Q: What does r2SCAN give for the Cd2Zn2S3Te (11-20) surface (R3m) (10.1 Å thick layer)?
A: The ionisation energy is 5.54 eV.

Q: What does sX-LDA give for the Cs2NH5 (010) surface (Cm) (8.8 Å thick layer)?
A: The ionisation energy is 3.67 eV.

Q: What does PBEsol give for the TlAt (001) surface (Fm-3m) (7.0 Å thick layer) (remark: doubtful: the k-points may have missed a band edge, or a crossing of bands)?
A: The ionisation energy is 5.01 eV.

Task: estimate the rVV10 result for a 2D sheet of magnesium telluride (MgTe) (R-3m) (thickness 1 layer).
Answer: ionisation energy 6.03 eV

Task: estimate the r2SCAN result for the (010) surface of KZrSe2F (P21/m) (3.8 Å film).
Answer: ionisation energy 6.12 eV

Task: estimate the r2SCAN result for the (001) surface plane of gadolinium sulfide (Gd2S3) (Pnma) (15.1 Å thick layer).
Answer: ionisation energy 4.60 eV

Q: What does PBEsol+D3(BJ) give for the (100) surface of KAgSe (P4/nmm) (17.8 Å film)?
A: The ionisation energy is 3.44 eV.

Q: What does LDA give for the CsAuTe2Se (001) surface (C2/c) (11.4 Å thick layer)?
A: The ionisation energy is 4.86 eV.